LAK on r²SCAN geometries predicts that an In atom (bonded to 6 O; 3.82 Å from the defect) at an O vacancy holding one H (charge -1; as H on metal; the missing O was bonded to 2 In and 1 Ga; nearest metals In at 1.8 Å, Ga at 2.1 Å, In at 2.4 Å, In at 3.5 Å and Ga at 3.5 Å) in a-InGaZnO₄ model prepared by cooling at 270 K/ps (remark: such values missed their lab check, which had only other elements; a learned potential made the glass; it may ionize in a larger cell; metals trap two of the electrons, and in HSE06 such forms are almost never as stable as charge +1) has a QCC C_Q for In-115 of 223 MHz.

hybrid DFT (HSE06) predicts that yttrium at the silicon position in alpha-quartz SiO₂ in P3₂21 (charge 0, spin 1/2, about C1 symmetry, nucleus: Si with 4 O at 1.60 to 1.61 Å, 3.53 Å from the atom with the most spin) has an atomic spin population (Voronoi partitioning) of 0.000 electrons.

DFT-PBEsol predicts that HfO2 in P21/c (baddeleyite structure, axes a < b < c, β = 100°, in tension along [10-1], other stresses relaxed) (remark: the same calculation in r2SCAN missed its lab check; the functionals may not fail in the same way) has an ideal tensile strength σ_ideal at the first Cauchy stress maximum of 17.5 GPa.

r²SCAN+rVV10 gives a C atom (bonded to 2 H and 2 C; one of 2 alike) of intact adsorbed BuNH2 on Ru(0001) fully covered with fcc-site H (surface concentration Γ = 0.99 nm⁻²) a C-H bond length (min) of 1.09 angstrom, a maximum C–H bond length of 1.10 angstrom, a length of the C–C bond of 1.52 angstrom and a z coordinate relative to the highest non-hydrogen atom of the slab without adsorbate of 3.6 angstrom.